Calculated properties

When N on C's site with added H (charge 0; 2.1 Å into the 4H-SiC from the interface; nearest its centre are H at 1.0 Å, N at 1.0 Å and Si at 1.9 Å) in a stack of SiO2-covered 4H-SiC(11-20) is calculated with PBEsol on HSE06 geometries (remark: atoms' shifts narrowly missed their lab check; one small model of the interface), the average initial-state C 1s BE shift due to the defect for 2 atoms 3.8 Å from its center is 0.05 eV.